Simulation summary

[r²SCAN] orthorhombic Al₃PtCu₂ (space group Cmmm): volume = 13.6 Å³ per atom